Simulation summary

## PbGa<sub>2</sub>ZrCl<sub>8</sub> [P2/m]
r2SCAN+rVV10 results
number of electrons in occupied 4d states per Zr atom: 2.4
number of electrons in occupied 3p states per Cl atom: 5.4
occupied Cl 3p band centre relative to the VBM: -2.92 eV

## BaPTe<sub>3</sub> [P2<sub>1</sub>/c]
r2SCAN+rVV10 results
number of electrons in occupied 5p states per Te atom: 4.6
occupied Te 5p band centre relative to the VBM: -1.72 eV

## Rb4HgF6 [R-3c]
DFT-r2SCAN results
number of electrons in occupied 4p states per Rb atom: 6.0
occupied Rb 4p band centre relative to the VBM: -8.09 eV
number of electrons in occupied 5d states per Hg atom: 9.9
occupied Hg 5d band centre relative to the VBM: -3.86 eV
number of electrons in occupied 2p states per F atom: 5.8
occupied F 2p band centre relative to the VBM: -1.51 eV

## La5AuTe4 [I4/m]
r2SCAN+rVV10 results
number of electrons in occupied 5s states per Te atom: 1.6
occupied Te 5s band centre relative to E<sub>F</sub>: -12.02 eV
number of electrons in occupied 5p states per Te atom: 4.4
occupied Te 5p band centre relative to E<sub>F</sub>: -3.75 eV

## Sc12Cu6Ga [Im-3]
DFT-r2SCAN results
number of electrons in occupied 3d states per Sc atom: 1.9
occupied Sc 3d band centre relative to E<sub>F</sub>: -1.52 eV
number of electrons in occupied 3d states per Cu atom: 9.7
occupied Cu 3d band centre relative to E<sub>F</sub>: -3.84 eV
number of electrons in occupied 4s states per Ga atom: 1.3
occupied Ga 4s band centre relative to E<sub>F</sub>: -6.56 eV

## CrSbSe<sub>3</sub> [Pnma]
r2SCAN+rVV10 results
number of electrons in occupied 3d states per Cr atom: 4.7
occupied Cr 3d band centre relative to the VBM: -2.09 eV
number of electrons in occupied 5s states per Sb atom: 1.9
occupied Sb 5s band centre relative to the VBM: -8.75 eV
number of electrons in occupied 5p states per Sb atom: 2.5
number of electrons in occupied 4p states per Se atom: 4.5

## MgHf<sub>4</sub>SnC<sub>2</sub> [P-6m2]
DFT-r2SCAN results
number of electrons in occupied 5d states per Hf atom: 3.0
occupied Hf 5d band centre relative to E<sub>F</sub>: -2.72 eV
number of electrons in occupied 5s states per Sn atom: 1.4
occupied Sn 5s band centre relative to E<sub>F</sub>: -7.83 eV
number of electrons in occupied 5p states per Sn atom: 2.8
occupied Sn 5p band centre relative to E<sub>F</sub>: -3.38 eV

## Zr<sub>3</sub>MnGa<sub>3</sub>Ge<sub>2</sub> [P-62m]
DFT-r2SCAN results
number of electrons in occupied 4p states per Ga atom: 2.2
occupied Ga 4p band centre relative to E<sub>F</sub>: -4.16 eV
number of electrons in occupied 4s states per Ge atom: 1.2
occupied Ge 4s band centre relative to E<sub>F</sub>: -9.76 eV
number of electrons in occupied 4p states per Ge atom: 3.0
occupied Ge 4p band centre relative to E<sub>F</sub>: -3.85 eV

## Pt<sub>9</sub>AgZn<sub>2</sub> [P4/mmm]
DFT-r2SCAN results
number of electrons in occupied 5d states per Pt atom: 9.0
occupied Pt 5d band centre relative to E<sub>F</sub>: -3.28 eV
number of electrons in occupied 4d states per Ag atom: 9.8
occupied Ag 4d band centre relative to E<sub>F</sub>: -4.64 eV
number of electrons in occupied 3d states per Zn atom: 10
occupied Zn 3d band centre relative to E<sub>F</sub>: -7.24 eV

## Tl<sub>4</sub>PbPu<sub>3</sub>O<sub>12</sub> [Im-3m]
r2SCAN+U results
number of electrons in occupied 2p states per O atom: 4.5
occupied O 2p band centre relative to the VBM: -2.55 eV

## LaFe<sub>9</sub>Al<sub>2</sub> [P4/mbm]
DFT-r2SCAN results
number of electrons in occupied 3p states per Al atom: 2.7
occupied Al 3p band centre relative to E<sub>F</sub>: -3.20 eV

## Fe<sub>7</sub>Co [Immm]
DFT-r2SCAN results
number of electrons in occupied 3d states per Fe atom: 6.8
occupied Fe 3d band centre relative to E<sub>F</sub>: -2.38 eV
number of electrons in occupied 3d states per Co atom: 7.8
occupied Co 3d band centre relative to E<sub>F</sub>: -2.49 eV

## MnC6O6N2H6S2F6 [P-1]
r2SCAN+U+rVV10 results
number of electrons in occupied 2p states per N atom: 3.7
occupied N 2p band centre relative to the VBM: -3.75 eV
number of electrons in occupied 1s states per H atom: 0.6
occupied H 1s band centre relative to the VBM: -5.23 eV
number of electrons in occupied 3p states per S atom: 1.4
occupied S 3p band centre relative to the VBM: -6.76 eV

## AlSiS3 [P-31m]
r2SCAN+rVV10 results
number of electrons in occupied 3p states per Al atom: 1.7
number of electrons in occupied 3p states per Si atom: 2.3
number of electrons in occupied 3p states per S atom: 4.6
occupied S 3p band centre relative to the VBM: -2.92 eV

## MnNiP<sub>6</sub> [C2/m]
DFT-r2SCAN results
number of electrons in occupied 3d states per Mn atom: 6.0
occupied Mn 3d band centre relative to E<sub>F</sub>: -2.05 eV
number of electrons in occupied 3d states per Ni atom: 8.7
occupied Ni 3d band centre relative to E<sub>F</sub>: -3.35 eV
number of electrons in occupied 3p states per P atom: 3.4
occupied P 3p band centre relative to E<sub>F</sub>: -4.42 eV

## Y<sub>5</sub>Ga<sub>2</sub>Sb<sub>2</sub> [Cmce]
r2SCAN+rVV10 results
number of electrons in occupied 5s states per Sb atom: 1.5
occupied Sb 5s band centre relative to E<sub>F</sub>: -9.72 eV
number of electrons in occupied 5p states per Sb atom: 3.9
occupied Sb 5p band centre relative to E<sub>F</sub>: -2.89 eV

## Rb<sub>2</sub>CeNb<sub>2</sub>O<sub>7</sub> [Cmcm]
r2SCAN+U results
number of electrons in occupied 4p states per Rb atom: 5.9
occupied Rb 4p band centre relative to E<sub>F</sub>: -13.03 eV
number of electrons in occupied 5d states per Ce atom: 1.1
occupied Ce 5d band centre relative to E<sub>F</sub>: -6.26 eV
number of electrons in occupied 4f states per Ce atom: 1.2
occupied Ce 4f band centre relative to E<sub>F</sub>: -1.68 eV

## La<sub>4</sub>Co<sub>2</sub>Ni [I-42d]
DFT-r2SCAN results
number of electrons in occupied 5d states per La atom: 2.3
occupied La 5d band centre relative to E<sub>F</sub>: -1.88 eV
number of electrons in occupied 4f states per La atom: 0.2
occupied La 4f band centre relative to E<sub>F</sub>: -1.36 eV
number of electrons in occupied 3d states per Co atom: 8.0
occupied Co 3d band centre relative to E<sub>F</sub>: -1.39 eV

## Ba<sub>6</sub>In<sub>2</sub>O [Fm-3m]
DFT-r2SCAN results
number of electrons in occupied 5p states per Ba atom: 5.9
occupied Ba 5p band centre relative to E<sub>F</sub>: -14.39 eV
number of electrons in occupied 5s states per In atom: 1.7
occupied In 5s band centre relative to E<sub>F</sub>: -4.60 eV
number of electrons in occupied 5p states per In atom: 3.4
occupied In 5p band centre relative to E<sub>F</sub>: -0.56 eV

## Ti<sub>4</sub>RuAg [P4/mmm]
DFT-r2SCAN results
number of electrons in occupied 3d states per Ti atom: 2.9
occupied Ti 3d band centre relative to E<sub>F</sub>: -1.35 eV
number of electrons in occupied 4d states per Ru atom: 7.4
occupied Ru 4d band centre relative to E<sub>F</sub>: -2.79 eV
number of electrons in occupied 4d states per Ag atom: 9.7
occupied Ag 4d band centre relative to E<sub>F</sub>: -5.33 eV

## Pd<sub>2</sub>PtSn [F-43m]
DFT-r2SCAN results
number of electrons in occupied 5p states per Sn atom: 2.6
occupied Sn 5p band centre relative to E<sub>F</sub>: -4.36 eV

## Rb<sub>4</sub>P<sub>2</sub>S<sub>6</sub>·6H<sub>2</sub>O [P2<sub>1</sub>/c]
DFT-r2SCAN results
number of electrons in occupied 2p states per O atom: 5.0
occupied O 2p band centre relative to the VBM: -4.81 eV
number of electrons in occupied 3p states per S atom: 4.7
occupied S 3p band centre relative to the VBM: -1.45 eV

## LiCrGe<sub>2</sub>O<sub>6</sub> [P2<sub>1</sub>/c]
r2SCAN+U results
number of electrons in occupied 2p states per O atom: 5.0
occupied O 2p band centre relative to the VBM: -3.39 eV

## Rb2TiI4Cl2 [C2/m]
r2SCAN+rVV10 results
number of electrons in occupied 4p states per Rb atom: 6.0
occupied Rb 4p band centre relative to the VBM: -10.10 eV
number of electrons in occupied 3d states per Ti atom: 2.5
occupied Ti 3d band centre relative to the VBM: -2.71 eV
number of electrons in occupied 5p states per I atom: 5.4
occupied I 5p band centre relative to the VBM: -1.41 eV